MgInAlS4 (magnesium indium aluminum sulfide) in I-4, No. 82 by r2SCAN → ω_max 486 cm⁻¹, highest zone-center longitudinal optical phonon frequency 486 cm⁻¹, mean phonon frequency 244 cm⁻¹, Debye temperature ΘD based on the mean phonon frequency ⟨ω⟩ 468 K, largest phonon band gap 19 cm⁻¹, phonon zero-point energy EZP 45.3 meV atom⁻¹
ordered Mg0.6Hg0.4Se in I-4m2, No. 119 by r²SCAN+rVV10 → ω_max 329 cm⁻¹, highest zone-center longitudinal optical phonon frequency 329 cm⁻¹
Cs2S2O6 in P63mc by r2SCAN → ω_max 1270 cm⁻¹, highest zone-center longitudinal optical phonon frequency 1270 cm⁻¹, mean phonon frequency 418 cm⁻¹, Debye temperature ΘD based on the mean phonon frequency ⟨ω⟩ 801 K, largest phonon band gap 288 cm⁻¹, phonon zero-point energy EZP 77.7 meV atom⁻¹; vs experiment: Debye temperature 180.2 K (hexagonal, 293 K, from elastic constants, Hill average of room-temperature constants)
tri-α-PbO2-type zinc tantalate by r2SCAN → ω_max 890 cm⁻¹, mean phonon frequency 362 cm⁻¹, Debye temperature ΘD based on the mean phonon frequency ⟨ω⟩ 695 K, largest phonon band gap 15 cm⁻¹, phonon zero-point energy EZP 67.4 meV atom⁻¹, constant-volume specific heat (Cv, 298 K) 0.325 J/g·K